DFT results

formula	system	method	remark	stable charge state at the VBM of 4H-SiC [e]	q(E_F = E_C), 4H-SiC [e]
interstitial C near the interface of SiO2 on 4H-SiC(1-100)	0.9 Å into the 4H-SiC from interface 1, bonded to 3 C at charge +2, bonded to 3 C + 1 Si at charge -4	DFT-r2SCAN	one site in one model; shallow levels aren't counted; includes a wider rearrangement of the stack; the defect moves or rebonds away from this site	2	-3